With rSCAN, we obtain for the point defect Ge_O (site 3 of 4) in monoclinic strontium orthosilicate (substituted fraction x = 1/16) (remark: doubtful: it includes the strain energy of another functional's geometry) a substitutional energy of 9.01 eV. With DFT (PBEsol), we obtain for the point defect Ir_Co in Co1 Ni2 Ti1 (P4/mmm, no. 123) (substituted fraction x = 1/8) a substitutional energy of -0.51 eV.